Simulation summary

crystal	system	functional	smallest-magnitude principal value of the ¹⁷O hyperfine tensor [MHz]	oxygen-17 hyperfine interaction tensor eigenvalue with the middle absolute value [MHz]	principal component of A(¹⁷O) with the largest absolute value [MHz]	core-polarisation term of the isotropic ¹⁷O HFCC [MHz]
m-hafnium oxide	Zr replacing Hf complexed with N in an interstitial position, charge +2, spin 1/2, about C1 symmetry, nucleus: O with 1 N at 1.36 Å and 3 Hf at 2.24 to 2.43 Å, 1.36 Å from the atom with the most spin	HSE	6.39	8.86	-58.4	15.7
sapphire (alumina)	Pd replacing Al, charge -1, spin 1, about C3 symmetry, nucleus: O with 4 Al at 1.85 to 1.99 Å, 4.77 Å from the atom with the most spin, mean of 3 alike	HSE	-0.78	-0.79	-2.18	0.29